Simulation summary

compound; symmetry; case; functional; remark; result
HF2⁻ attack on a Si(OSiH3)(OH)2-OSiH3 cluster representing SiO2 with Si–O bond rupture in aqueous medium; -; 1 extra explicit H2O, 1 M etchant, associative mechanism; r²SCAN-D4/SMD//B3LYP-D4; "this method missed its lab check; the change with temperature is unreliable; with so few waters the barrier may be far off"; log10 of the Eyring rate per bond in s⁻¹ (80 °C, 1 mol/L of etchant) 5.7
m-HfO2(-111)-supported Ti_4 cluster (bare support); -; best structure from the search, no reaction with the substrate; DFT (PBEsol); the same calculation in r2SCAN+rVV10 missed its lab check; "energy per atom relative to the bulk metal 1.37 eV; binding energy per atom against free atoms (positive if bound) 4.45 eV"
reaction Rh(MeCp)(chd)* → Rh(cyclo[C(CH2)CHCHCHCH])(chd)* + H* on Rh(100); -; chd: 1,3-cyclohexadiene; harmonic transition-state theory on r²SCAN+rVV10//rev-vdW-DF2; "the same calculation in rev-vdW-DF2 missed its lab check on barriers; an adsorbate's ring lies on the surface, and has nearly left its metal"; log10 of the backward rate constant in s⁻¹ (300 °C, per site at unit coverages) -19.6
beta-gallium oxide; No. 12; hafnium atom occupying a gallium lattice site complexed with a magnesium atom occupying a gallium lattice site, ground-state configuration in each charge state; HSE06 hybrid DFT; not checked against measurements; "relaxation volume (charge 0) 10.6 Å³; slope of the formation energy with tensile biaxial strain in the (001) plane (charge 0) -168 meV/%; slope of the formation energy with tensile strain under uniaxial stress along [100] (charge 0) -41 meV/%"